Calculated properties

formula; symmetry; case; method; remark; result
rhombohedral Hf2 N3 Y2; R-3m, No. 166; -; DFT (r2SCAN); -; "misfit strain for the best symmetry-preserving match to ZnO(0001) 3.2 %; lattice mismatch strain with ZnO(0001) for the best simple match that retains symmetry 3.2 %; strain ε at the optimal simple lattice match with ZnO(0001) 3.2 %"
Pm-3m PrHg(100) on P-4m2 InGaAs2(001) [zincblende (100)]; -; -; r²SCAN+rVV10; -; "shortest interatomic distance across the interface 2.78 angstrom; interface dipole (ID) -0.801 eV"
film of tetragonal Nb5Ge3(110) on zinc-blende AlSb(110); -; -; r²SCAN+rVV10; -; "shortest interatomic distance across the interface 2.49 angstrom; interface dipole (ID) -0.496 eV"
film of ferroelectric orthorhombic ZrO2(100) on orthorhombic Si2N2O(110); -; -; r²SCAN+rVV10; -; "work of interfacial separation 2.73 J/m^2; shortest interatomic distance across the interface 1.66 angstrom; interface dipole (ID) -0.632 eV"
film of cubic GaP(110) on monoclinic Y2MoO6(100), lattice match 2; -; -; r²SCAN+rVV10; -; "work of interfacial separation 0.532 J/m^2; shortest interatomic distance across the interface 1.62 angstrom; interface dipole (ID) 0.0112 eV"
P42/mnm GeO2(110) on I-42d CuGaSe2(101); -; -; r²SCAN+rVV10; -; "work of interfacial separation 0.787 J/m^2; shortest interatomic distance across the interface 1.96 angstrom; interface dipole (ID) 0.601 eV"
cubic ScF3(110) on cubic SrTiO3(110), lattice match 2; -; -; r²SCAN+rVV10 with HSE06 band edges; -; "valence band lineup (ScF3 measured from SrTiO3) -3.62 eV; conduction band lineup (ScF3 measured from SrTiO3) 1.84 eV"
film of cubic YB6(110) on cubic AlAs(100), lattice match 2; -; -; r²SCAN+rVV10; -; "shortest interatomic distance across the interface 2.10 angstrom; interface dipole (ID) 1.17 eV"
Al2O3–Ir3Ba interface; -; -; DFT (r2SCAN); a learned potential made the glass; "work function of the separated electrode 2.24 eV; unrelaxed work of separation 1.36 J/m^2"
cubic NaCl(100) on rhombohedral NaInS2(10-14); -; -; r²SCAN+rVV10 with HSE06 band edges; -; "valence band lineup (NaCl measured from NaInS2) -1.95 eV; conduction band lineup (NaCl measured from NaInS2) 1.93 eV"
P63/mmc AuSn(0001) on C2/m CuAl(001); -; -; r²SCAN+rVV10; -; "work of interfacial separation 2.08 J/m^2; shortest interatomic distance across the interface 2.51 angstrom; contact potential difference Φ(AuSn) − Φ(CuAl) -0.378 eV"
α-Cr2O3(0001) on cubic Si(111); -; -; r²SCAN+rVV10 with HSE06 band edges; -; "valence band lineup (Cr2O3 measured from Si) -2.59 eV; conduction band lineup (Cr2O3 measured from Si) 0.836 eV"
film of CsCl-type NdCd(110) on cubic Cu3VS4(110); -; -; r²SCAN+rVV10; this method failed a lab check: work of separation; work of interfacial separation 1.74 J/m^2
monoclinic Ba1 Ge2 Mg3; C2/m, No. 12; partner: Al(111); a learned potential, on a structure that it relaxed and DFT didn't; -; work of adhesion to Al(111) from a machine-learning potential (structure relaxed with the potential, not with DFT) 1.40 J/m^2
SiO2–Y interface; -; -; r²SCAN with HSE06 band edges; "a learned potential made the glass; doubtful"; p-type SBH 6.01 eV
spinel Co3O4(100) contacted by hexagonal WN(10-10), lattice match 2; -; -; r²SCAN+rVV10 with HSE06 band edges; this method failed a lab check: a barrier's change between two metals on one substrate; "n-type SBH 1.19 eV; p-type SBH 2.01 eV"
Fm-3m TiN(100) on P63/mmc Ta2GaC(0001); -; -; r²SCAN+rVV10; -; "work of interfacial separation 2.96 J/m^2; shortest interatomic distance across the interface 2.15 angstrom; contact potential difference Φ(TiN) − Φ(Ta2GaC) -2.18 eV"
film of cubic Cu3TaS4(100) on orthorhombic Ag2O3(010); -; -; r²SCAN+rVV10; -; "work of interfacial separation 1.64 J/m^2; shortest interatomic distance across the interface 1.68 angstrom; interface dipole (ID) -0.340 eV"
film of β-W(100) on cubic PbSe(100); -; -; r²SCAN+rVV10; this method failed a lab check: work of separation; work of interfacial separation 2.18 J/m^2
interface between Ir(111) and TiO2-terminated SrTiO3(001); -; -; r²SCAN+rVV10; this method failed a lab check: a work of adhesion's change between two substrates; "work of separation (WoS) 1.52 J/m^2; W_adh (upper limit 2 × metal surface energy) 1.52 J/m^2; wetting angle θ 118 degrees"
cubic C4 Ta3 V1; Pm-3m, No. 221; -; DFT (PBEsol); -; net magnetization 0.00 μB/atom
film of fcc Pt(111) on cubic YN(100); -; -; r²SCAN+rVV10; this method failed a lab check: work of separation; work of interfacial separation 2.36 J/m^2
film of fcc Ag(111) on cubic BaF2(111); -; -; r²SCAN+rVV10; -; "shortest interatomic distance across the interface 2.58 angstrom; interface dipole (ID) 0.995 eV"
Pm-3m KZnF3(100) on Pm-3m BaSnO3(100); -; -; r²SCAN+rVV10 with HSE06 band edges; -; "valence band lineup (KZnF3 measured from BaSnO3) -1.85 eV; conduction band lineup (KZnF3 measured from BaSnO3) 1.94 eV"